| crystal | space group | system | functional | remark | result |
|---|---|---|---|---|---|
| ZrC | Fm-3m | vacancy-assisted gold migration, replacing carbon, with a carbon-site vacancy as its partner | optB86b-vdW on r²SCAN geometries | the same calculation in r2SCAN missed its lab check | Ea for diffusion at constant cv 3.35 eV |
| InF3 bulk | R-3c | etch reaction InF3(s) + iPrOH(g) → InF2(OiPr)(g) + HF(g) | HSE06-D3(BJ)//r²SCAN+rVV10 | only r2SCAN+rVV10 has a lab check's verdict | overall ΔE per removed atom 3.48 eV |
| TaSi2 | P6_222 | vacancy-assisted hafnium migration, Ta sublattice, paired with V_Ta, rich limits at the elemental references or the onset of spontaneous vacancy formation, other compounds not considered | PBEsol on r²SCAN geometries | the same calculation in r2SCAN missed its lab check; an upper bound; diffusion in real samples may be far faster | activation energy for diffusion including vacancy formation in the tantalum-rich limit 8.88 eV; activation energy for diffusion including vacancy formation in the silicon-rich limit 7.13 eV |
| reaction Cu(CF3C(O)CC(CF3)O)(vtms)* → Cu(vtms)* + CF3C(O)CC(CF3)O* on Al/Cu-terminated θ-CuAl2(101) | - | vtms: vinyltrimethylsilane, SiC5H12 | optB88-vdW//rev-vdW-DF2 | the same calculation in rev-vdW-DF2 missed its lab check; a bond is so stretched that an adsorbate may be little more than its pieces; the saddle has no imaginary mode on a rigid slab | activation energy from the adsorbed reactant 0.06 eV |
| gas-phase protolysis Ru(Me-amd)2(CO)2 + HN(CH3)2 → Ru(N(CH3)2)(Me-amd)(CO)2 + HMe-amd | - | HMe-amd: N,N'-dimethylacetamidine, Me-amd: N,N'-dimethylacetamidinate | ωB97X-D3(BJ) | - | length of the reacting Ru–N bond in the first reactant 2.09 Å; Ru–N Mayer bond order in the first reactant (reacting bond) 1.02; Ru partial charge in the first reactant (Hirshfeld scheme) 0.42 e; H–N bond length (reacting bond, second reactant) 1.01 Å; Mayer's bond order for the reacting hydrogen-nitrogen bond in the second-listed reactant 0.98 |
| an extra S atom in amorphous Ti35Si22N43 | - | in one cell, at the highest saddle of the easiest endless path, with nearby atoms N 1.95, Ti 2.35, Ti 2.46, Ti 2.48, Ti 2.50, Ti 2.93 Å away, without zero-point energy | PBEsol on rescaled r²SCAN geometries | not checked against measurements; the glass itself settled at a saddle, which makes this unsure; for H in metallic glasses such barriers are mostly above the measured ones; a learned potential made the glass | per-atom activation energy of the permeation coefficient with spin-triplet S2 gas as the reference 0.31 eV |
| non-crystalline In–Ga–Zn oxide with [In]:[Ga]:[Zn] = 1:3:6 | - | Zn atom (neighbours O at 1.88, 1.93 and 2.00 Å; nearest metal Zn at 2.63 Å; 1.56 Å from the defect) at an O vacancy with one H 4.0 Å away (charge 0; as H on metal; the missing O was bonded to 1 Ga and 3 Zn; the metals nearest to the vacant site are Zn at 1.6 Å, Zn at 1.7 Å, Zn at 1.8 Å, Zn at 3.5 Å and Zn at 3.5 Å) | HSE06 on r²SCAN geometries | a learned potential made the glass; this form is never the stable one in HSE06 | s contribution to the local spin moment in the PAW sphere 0.016 electrons; p component of the local spin magnetization in the PAW sphere 0.037 electrons; d-orbital spin population in the atom's PAW sphere 0.026 electrons |
| initially clean InP(110) after adsorption of 8.2 I atoms per nm² | - | simulation cell with a 1.47 nm² cross-section parallel to the surface | r²SCAN+rVV10 | a rebuilt layer, which a real surface needn't reach; this method missed its lab check on level shifts | valence-band maximum (VBM) of the upper half-slab on the absolute vacuum scale -6.67 eV; E_CBM − E_vac for the slab's top half -5.51 eV |